Calculated properties

Al8PAs3Sb4 (R3m)
functional: r²SCAN
a: 4.174 Å
c: 82.02 Å

Ti2ZnSb3 (P-4m2, #115), zinc-site gold, 1 out of 4
functional: MS-B86bl
electronic DOS in a window of about ±0.4 eV centered on the Fermi energy: 0.650 states/eV per atom

BaMnPF (P4/nmm, #129), (100) facet, 3.9 Å thick layer
functional: r²SCAN
mean NN distance: 2.439 Å
slab thickness between the outermost nuclei: 2.211 Å
minimum nearest-neighbour distance: 2.344 Å

InSbSnS (R3m, #160), (11-20) facet, 4.8 Å thick layer
functional: PBEsol
γ_surf: 0.33 J/m²